{"compound": "FeCo2Ni3", "space_group": "C2/m", "method": "EAM (force field)", "volume [Å^3/atom]": 11}